Calculations on MnCd₇Ag₁₆Si₈O₃₂ (P1, no. 1) with r2SCAN yield a formation energy of -1.50 eV per atom.
With r2SCAN, we obtain for Ti₂CaBaO₆ (Amm2, no. 38) a volume of 12.2 Å³ per atom.